When silver(I) selenite (Ag₂SeO₃) (P2₁/c) is calculated with r²SCAN, the low-frequency dielectric constant is 9.9.